We ran rev-vdW-DF2 on an ordered monolayer of the carboxylic acid C5H10O2 (R-COOH → RCOO* + ½ H2, R = butyl) on Cu(100) (clean surface) (grafting density 3.94 molecules/nm², 1 per simulation cell) (remark: this kind of calculation missed its lab check) and found that its monolayer thickness (top atom of the uncoated surface to top atom of the molecules, excluding H) is 5.4 Å.